Within PBEsol, ZrGa2-type TiAl2(100) (11.8 Å thick film) is found to have a DOS near EF (about ±0.2 eV) of 0.647 states/eV per atom.
Within r²SCAN+D3(BJ), a sheet of TiVTe4 (P2/m) (2 layers) is found to have a DOS near EF (about ±0.2 eV) of 0.396 states/eV per atom, a spin polarisation near the Fermi level of 43.42 % and a highest spin moment of any atom of 1.675 μ_B.
An ultrathin sheet of NbSSe (R3m) (4L) was studied in LDA, where its DOS near EF (about ±0.2 eV) equals 0.890 states/eV per atom.
Within AM05, RuNiSi2 (P4/mmm) is found to have a DOS near EF (about ±0.2 eV) of 0.343 states/eV per atom and a Fermi velocity averaged over the Fermi surface of 4.731 10⁵ m/s.
Within PBEsol, a (110)-oriented film of Sc2PtZn (approx. thickness 9 Å, Mg instead of the outermost Sc) is found to have a DOS near EF (about ±0.2 eV) of 0.521 states/eV per atom.
δ-AuSn(10-10) (11.5 Å thick film) was studied in r²SCAN, where its DOS near EF (about ±0.2 eV) equals 0.502 states/eV per atom.
Within optB86b-vdW, the (001) surface of Co2CuAl (C2/c) (8.3 Å film) is found to have a DOS near EF (about ±0.2 eV) of 1.047 states/eV per atom, a spin polarisation near the Fermi level of -48.12 % and a highest spin moment of any atom of 1.338 μ_B.
The (100) surface of AuCu (Pmmn) (8.4 Å film) was studied in MS2, where its DOS near EF (about ±0.2 eV) equals 0.338 states/eV per atom.
ZrPtGe2(100) (Pmn2_1) (6.2 Å thick film) was studied in MS2, where its DOS near EF (about ±0.2 eV) equals 0.480 states/eV per atom.
Within PBE, Zr2VCoH6(010) (Amm2) (7.2 Å thick film) is found to have a DOS near EF (about ±0.2 eV) of 0.484 states/eV per atom, a spin polarisation near the Fermi level of -2.20 % and a highest spin moment of any atom of 1.113 μ_B.
FeB-type TiSi(001) (7.5 Å thick film) was studied in PBEsol, where its DOS near EF (about ±0.2 eV) equals 1.063 states/eV per atom.
Within PBEsol, WCu5(10-10) (P6_322) (3.9 Å thick film) is found to have a DOS near EF (about ±0.2 eV) of 0.538 states/eV per atom.
ordered Ta0.5Nb0.5C(11-20) (P-6m2) (7.6 Å thick film) was studied in PBEsol, where its DOS near EF (about ±0.2 eV) equals 0.406 states/eV per atom.
CsCl-type CoFe(110) (12.1 Å thick film) was studied in PBE, where its DOS near EF (about ±0.2 eV) equals 0.646 states/eV per atom, its spin polarisation near the Fermi level equals -48.00 % and its highest spin moment of any atom equals 2.885 μ_B.
Pt2Ni3(001) (C2/m) (4.1 Å thick film) was studied in PBEsol, where its DOS near EF (about ±0.2 eV) equals 1.761 states/eV per atom, its spin polarisation near the Fermi level equals -66.71 % and its highest spin moment of any atom equals 0.896 μ_B.
A (100)-oriented film of MoPt (thickness ≈ 9 Å, indexed as {0001} in the underlying hexagonal cell, Fe substituted for the outermost Mo) was studied in PBE, where its DOS near EF (about ±0.2 eV) equals 1.028 states/eV per atom, its spin polarisation near the Fermi level equals -19.14 % and its highest spin moment of any atom equals 3.015 μ_B.